first intermediate in the aqueous oxidation of the Ge-Si bond of Ge(SiH3)F2-SiH3 (a cluster model of SiGe) by HO2⁻, 3 further explicit waters, etchant at 1 mol/L, multistep oxidation; at this point: adduct by B3LYP-D4/C-PCM => Ge–Si_LG distance (LG: leaving group) 2.389 Å, Ge–O bond distance (new bond) 1.869 Å, ∠(new bond, bond to LG) 107 °
germanium dangling bond with two Ge neighbors and one O neighbor, near the interface between Ge(001) and Al₂O₃, 0.3 Å into the Ge from interface 2, the lower (001) face of Ge against Al2O3, total charge +1, reaction: Ge-H → bare Ge + H in a nearby bond by hybrid DFT (HSE06) (remark: one path at one site in one model; a carrier stays in the bands, so the reacting atoms have another charge; not checked against measurements) => reaction energy, ΔE 1.46 eV
fluorosilicate glass (SiOF) with 7% F (modelled as Si36F8O68), one Ne atom, at one cell's bottleneck, in a ring of 8 Si and 8 O atoms, centred 2.38 Å from the nearest atom of the undisturbed glass, closest contact Ne to O 2.58 Å, at the transition state by r2SCAN+rVV10 (remark: the glass is a bond-switching model) => highest harmonic eigenfrequency of the guest with the glass immobilised 210 1/cm, 2nd highest harmonic normal-mode frequency of the gas species with the glass network fixed 80 1/cm
otherwise H-covered Si(001)-2×1, band of the rock of GeH3 bonded to Si (mixed with the rock of GeH3 bonded to Ge; motion of the slab's own bonds; 2 modes per cell) at the reacting site after the step Ge2H6(g) → GeH3* + GeH3* (at neighbouring atoms of two dimers in one row (bare Si and bare Ge)), 2.4 nm² cell by r2SCAN+rVV10 (remark: the product may have lower forms) => intensity-weighted mean harmonic frequency 469 1/cm
amorphous InGaZnO4 (cooled at 3 K/ps), Ga atom (bonded to 5 O at 1.84 to 2.12 Å), defect-free, quenched sample 1 by r2SCAN with semicore states (remark: such values missed their lab check; a learned potential made the glass) => ⁷¹Ga C_Q -14.4 MHz
vanadium on W's site beside O on Se's site in free-standing monolayer 2H-WSe2 by hybrid DFT (HSE06) (remark: depends on the cell's size; such values missed their lab check) => (+1/0) thermodynamic transition level above the valence band edge -0.18 eV, (+1/0) thermodynamic transition level below the conduction band edge 2.25 eV, ε(+1/0) − E_vac -5.65 eV
B2 LaAg, r2SCAN-optimized geometry by PBEsol + Boltzmann transport with a constant mean free path (remark: the same calculation in r2SCAN missed its lab check; the lattice has imaginary phonons at 295 K in one or more functionals) => apparent charge-carrier density from the modulus of the mean Hall constant at 295 K 13.6 ×10²² cm⁻³, μ_Hall/ℓ (T = 295 K, MFP ℓ in nm) 0.418 cm² V⁻¹ s⁻¹
O vacancy near the amorphous HfO₂/amorphous In₂O₃ interface, 1.6 Å from interface 2 on the amorphous In₂O₃ side, bonded to 4 In atoms, EF at the valence-band top of amorphous In₂O₃, relative to molecular O₂ by HISS (remark: one site in one model; a nearby site is lower; a lower state of another sort isn't counted; not converged with the cell's size; a lower structure may be missing; not checked against measurements) => ΔEf, charge state +2 -3.26 eV
freestanding HfO₂ membrane with (011) faces and 8 cation layers, derived from the centrosymmetric Pbcn polymorph, indices in the a, b, c = 4.9, 5.7, 5.2 Å setting, adsorbate-free by HSE06 on r2SCAN+rVV10 geometries (remark: not checked against measurements; the k-mesh can miss a band edge) => IP (average of both sides) 8.21 eV, mean of the top- and bottom-surface EAs 2.41 eV, computed band gap (counting any surface states) 5.80 eV
As dangling bond (backed by one As, one Ga and one In) with added H near the interface of Al2O3 on As-terminated In0.5Ga0.5As(001), depth 0.9 Å in the In₀.₅Ga₀.₅As, upper As-terminated (001) face against Al₂O₃, interface 1 by HISS (remark: one site in one model; a lower structure may be missing; not checked against measurements) => binding energy with respect to free atomic hydrogen for a mid-gap Fermi level in In₀.₅Ga₀.₅As (positive means favourable) 2.83 eV
gaseous Ru(PH3), name: (phosphine)ruthenium by ωB97M-V without VV10//ωB97X-D3(BJ) (remark: not checked against measurements; a species has a lower, rearranged form) => average static electronic dipole polarizability 12.3 Å^3
H2O adsorbed on AlN(0001), with OH on three in four of the top Al atoms and H2O on the rest, molecularly adsorbed at 1.00 per nm² by r2SCAN+rVV10 (remark: the slab has an unscreened polarization field; the surface is metastable, as it has a lower form) => Bader charge on the adsorbate (net, positive for electron loss) 0.05 e, adsorption-induced vacuum level shift 0.15 eV
gaseous SiCp, name: (cyclopentadienyl)silicon by ωB97M-V//ωB97X-D3(BJ) (remark: not checked against measurements) => vertical IP 5.77 eV, ionization energy (adiabatic) 4.77 eV
amorphous In-Ga-Zn oxide (In:Ga:Zn = 2:1:1), O atom (bonded to 2 In and 1 Ga at 1.86 to 2.14 Å), defect-free, quenched sample 1 by r2SCAN with semicore states (remark: such values missed their lab check; a learned potential made the glass) => C_Q(¹⁷O) 5.80 MHz
ZrCl₄ on (1×1)-H/Ru(0001), H at fcc sites, molecularly adsorbed at 0.99 per nm² by r2SCAN+rVV10 => Bader charge on the adsorbate (net, positive for electron loss) -0.02 e, adsorbate-induced work function change -0.01 eV
isolated slab with 8 metal-atom layers built from bulk P21/c Hf₀.₅Zr₀.₅O₂ in the (110) orientation, Hf and Zr occupying alternate planes, +1.5% equibiaxial strain, adsorbate-free by LDA on r2SCAN+rVV10 geometries (remark: not checked against measurements) => surface energy (mean of both faces, relative to the equally strained crystal) 1.59 J/m2, total energy minus that of the strain-free bulk P21/c structure 523.8 meV per cation, relative energy of the identically strained bulk counterpart (unstrained monoclinic P21/c bulk taken as zero) 34.9 meV per cation, magnitude of the vacuum-level step across the film 0.01 eV
bare (010) surface of NiSi (space group Pnma, b < a and b < c), O atom (bonded to H and C, and to Si of the surface) of intact adsorbed MeOH, surface concentration Γ = 0.89 nm⁻² by PBEsol ΔSCF on r2SCAN+rVV10 geometries (remark: its lab check passed, but had no case like this; the thin slab distorts; the surface is metastable, as it has a lower form) => O 1s BE (vs. EF, one-point calibration to experiment) 534.08 eV
gas-phase reaction Sn(nBu)Cl3 → SnHCl3 + C4H8, C4H8: 1-butene by ωB97M-V//PBE0-D3(BJ) (remark: not checked against measurements) => enthalpy of activation at 298 K (one step) 282.7 kJ mol⁻¹, single-step barrier height in Gibbs free energy at 298 K and 1 bar 286 kJ mol⁻¹, single-step barrier height in Gibbs free energy at 500 K and 1 bar 287 kJ mol⁻¹, single-step barrier height in Gibbs free energy at 700 K and 1 bar 287 kJ mol⁻¹
silicon-doped ZrO₂ in the polar Pca2_1 phase, Si on 6.25% of cation sites, polar-phase (111) in-plane lattice, ε∥ = 0%, this phase in its lowest-energy epitaxial orientation, single quasirandom Zr₃₀Si₂O₆₄ supercell by DFT (r2SCAN) (remark: not checked against measurements) => shortest pseudocubic lattice parameter 5.064 Å, middle pseudocubic lattice parameter 5.070 Å, pseudocubic long-axis length 5.310 Å
divanadium carbide (V₂C) (Pbcn) by rev-vdW-DF2 => nearest-neighbor C-C distance 2.893 Å, minimum C-V distance 2.004 Å, nearest-neighbor V-V distance 2.693 Å
bare TiN(100), pinacolborane adsorbed, 1.16 nm² cell, gas at 10 Pa by transition-state theory on rev-vdW-DF2//r2SCAN+rVV10 (remark: not checked against measurements) => log10 θeq of the intact molecule at 250 °C, neglecting reactions -0.8
one F-for-Si substitution 4.6 Å deep in NiSi₂(111) with Si termination, off-site relaxation of F by r2SCAN+rVV10 on rescaled rev-vdW-DF2 geometries (remark: the same calculation in rev-vdW-DF2 missed its lab check on pure metals) => E_f(F_Si) vs. HF(g) − 0.5 H₂(g) and solid Si 1.87 eV
gas-phase ion-pair formation e⁻ + IrCp(PH3) → Ir(PH3)⁺ + Cp⁻ + e⁻ by ωB97M-V//ωB97X-D3(BJ) (remark: not checked against measurements) => thermodynamic threshold (T = 0 K) 8.72 eV
gaseous SbCl2(NHMe), name: dichloro(methylamido)antimony by binary-encounter-Bethe (BEB) theory on Hartree-Fock orbitals with an ωB97M-V threshold (remark: not checked against measurements) => electron collisional ionisation rate coefficient in a Maxwellian plasma with kT_e = 2 eV 3.8e-16 m³/s, electron collisional ionisation rate coefficient in a Maxwellian plasma with kT_e = 3 eV 3.2e-15 m³/s, electron collisional ionisation rate coefficient in a Maxwellian plasma with kT_e = 5 eV 2.1e-14 m³/s, electron collisional ionisation rate coefficient in a Maxwellian plasma with kT_e = 10 eV 1.1e-13 m³/s
gas-phase dissociative electron attachment e⁻ + InMe2(NSi2H6) → InMe(NSi2H6) + CH3⁻ by PBE0-D3(BJ)//ωB97X-D3(BJ) (remark: not checked against measurements) => thermodynamic threshold (T = 0 K) 2.68 eV
amorphous ternary oxide containing indium and zinc in a mole ratio of 1 to 2, In atom (neighbours O at 2.13, 2.13, 2.14, 2.27 and 2.29 Å; nearest metal In at 2.98 Å; 2.21 Å from the defect) at an O vacancy (charge +1; the missing O was bonded to 2 In and 2 Zn; nearest metals In at 2.0 Å, Zn at 2.1 Å, In at 2.2 Å, Zn at 2.9 Å and Zn at 3.5 Å) by DFT (r2SCAN) (remark: a learned potential made the glass; it may ionize in a larger cell; this form is never the stable one in HSE06) => s-channel spin population in the atom's projector augmented-wave sphere 0.030 electrons, spin-up minus spin-down p occupancy of the atom's PAW sphere 0.020 electrons, nd↑ − nd↓ in the atom's PAW sphere 0.006 electrons
isolated neutral Cl–V atom pair, lowest state found, E(AB) − E(A) − E(B) by scalar-relativistic r2SCAN (remark: not checked against measurements; r2SCAN's free V atom has a configuration that isn't the lowest in CCSD(T)) => interatomic potential at 0.8 Å 182.6 eV, interatomic potential at 0.9 Å 110.6 eV, interatomic potential at 1 Å 69.49 eV, interatomic potential at 1.1 Å 45.68 eV, interatomic potential at 1.2 Å 29.28 eV, interatomic potential at 1.3 Å 18.06 eV
cubic boron arsenide, arsenic-site tin, net charge -1 e by DFT (r2SCAN) => Sn–B interatomic distance (4 closest B neighbours) 2.21 Å, radial force constant kr between Sn and each of its 4 nearest B neighbours 9.5 eV/Å²
Pca2₁ ZrO₂ with 18.8% Dy on cation sites, compensated by vacancies on 4.69% of O sites, unstressed, disorder represented by a single Zr₂₆Dy₆O₆₁ quasirandom cell by DFT-PBEsol (remark: the polar phase is strongly distorted; a more distorted form of the stress-free polar phase is lower) => orientationally averaged static dielectric constant, clamped cell 29.8, ε11^S (static, a = long axis) 24.2, εb at fixed strain (static) 28.3, low-frequency dielectric constant along [001], the polar axis, at constant strain 37.0
OH-terminated amorphous SiO₂ (4.1 OH nm⁻²), Cl atom (in C3H7ClSi; bonded to Si; accepting an H bond from O) of the adsorbed product of the step O-H* + O-Si(nPr)Cl2* → (O)2Si(nPr)Cl* + HCl (earlier: Si(nPr)Cl3 binds at O-H and loses Cl as HCl), surface concentration Γ = 0.69 nm⁻² by r2SCAN ΔSCF on r2SCAN+rVV10 geometries (remark: its lab check passed, but had no case like this; one small patch, and a learned potential made the glass; the surface is metastable, as it has a lower form; the product may have lower forms) => Cl 2p3/2 XPS peak position on a binding-energy scale zeroed at the adsorbate-free surface's vacuum level and calibrated with one measured line 206.01 eV
Mo(CO)₂(NO)* dissociation into Mo(CO)(NO)* and CO* on Mo(110) by optB88-vdW//rev-vdW-DF2 (remark: the same calculation in rev-vdW-DF2 missed its lab check; the barrier may be far too high, as the path may not begin at the reactant's lowest pose) => Ea from the adsorbed reactant 0.46 eV
6-atom Mo nanocluster on adsorbate-free beta-Mo₂N(001), unreacted with the surface by RPBE (remark: the same calculation in r2SCAN+rVV10 missed its lab check) => energy of the heaped or upright form less the flat-lying form 0.25 eV